Simulation summary

GGA-PBEsol predicts that ZrSnO4 (zirconium tin oxide) (#47) has an energy relative to the I41md order of -31.02 meV/atom. MS-B86bl predicts that Hf4CO (#25) (remark: doubtful: it includes the strain energy of another functional's geometry) has an energy relative to the I41md order of 9.476 meV/atom.